With r²SCAN, we obtain for orthorhombic La2Zn3Si (space group Fmmm, orthorhombic) a states at the Fermi level per eV per atom of its element (La 5d) of 1.19, a states at the Fermi level per eV per atom of its element (La 4f) of 0.092, a states at the Fermi level per eV per atom of its element (Zn 3d) of 0.011 and a states at the Fermi level per eV per atom of its element (Si 3p) of 0.14.

With r²SCAN, we obtain for monoclinic V2CoIrGe2 (space group Pm, monoclinic) a bulk over shear modulus of 2.37, a longitudinal sound speed of 5.77 km/s, a transverse sound speed of 3.00 km/s, a mean sound speed of 3.36 km/s, a Debye temperature of 406 K and a minimum lattice thermal conductivity of 1.1 W/(m K).

Calculations on Tl2Ni2TeO6 (space group C2/m) with r²SCAN+U yield a field gradient Vzz (Tl) of -7.99 ×10²¹ V/m², a field gradient's asymmetry (Tl) of 0.25, a field gradient Vzz (Ni) of 0.51 ×10²¹ V/m², a field gradient's asymmetry (Ni) of 0.28, a quadrupole coupling size (Ni) of 2.02 MHz and a highest NQR line (Ni) of 1.02 MHz.

With r²SCAN, we obtain for cubic ScFe4Ru (space group F-43m, cubic) a volume of 13.6 Å³/atom.

With r²SCAN, we obtain for orthorhombic Nb2PdPt3 (space group Pmm2, orthorhombic) a shear modulus of 104 GPa, a Young's modulus of 274 GPa, a Poisson ratio of 0.32, a density of 15.4 g/cm³, a hydrostatic bulk modulus of 249 GPa and a universal anisotropy index of 0.77.

Calculations on trigonal Ca6N3I2Br (space group P-3m1, trigonal) with r²SCAN yield a quadrupole coupling size (Br) of 61.0 MHz and a highest NQR line (Br) of 30.5 MHz.

Calculations on monoclinic Tl3La2TbS6 (space group C2/m, monoclinic) with r²SCAN+rVV10 yield an energy of formation of -1.73 eV/atom.

With r²SCAN, we obtain for orthorhombic Cu2MnTe4 (space group Imma, orthorhombic) a plasma frequency of 3.78 eV, a rms Fermi velocity of 4.70 ×10⁵ m/s, a resistivity times mean free path of 17.1 ×10⁻¹⁶ Ω m², a lowest plasma frequency of 3.65 eV, a highest plasma frequency of 3.94 eV and a resistivity times mean free path along best axis of 16.2 ×10⁻¹⁶ Ω m².